First-principles data

At the hybrid DFT (HSE06) level, the CsI₄ (102) surface (P2₁/c) (I termination above CsI, from the bulk band edges) shows an ionization potential (IP) of 6.2 eV.